MACE-MPA-0+D3(BJ) (machine-learned potential) run on Ba4Zn2N2AsP in Pm finished: Hill shear modulus = 22.19 GPa, Hill Young's modulus EH = 57.21 GPa, Poisson's ratio νH in the Hill approximation = 0.289, longitudinal wave velocity of the polycrystalline aggregate = 3.702 km/s, transverse acoustic velocity vT in polycrystalline form = 2.017 km/s, elastic Debye temperature θD = 229.8 K